Calculated properties

compound  symmetry  case  observed  method  calculated band-gap energy [eV]
Ru-Au-Cu compound RuAu$_4$Cu$_3$  Pmmm  -  -  HSE06  0.00
Hf3GaN2  Immm  -  -  revTPSS  0.00
Fe-Co-Ni compound Fe$_2$Co$_5$Ni$_3$  P3m1  -  -  GGA-PBEsol  0.00
zinc-blende magnesium selenide  F$\bar{4}$3m  +3% biaxial strain in the (001) plane, other dimensions held  unstrained MgSe (zincblende, F-43m): band gap 4.0 eV  GGA-PBEsol  2.24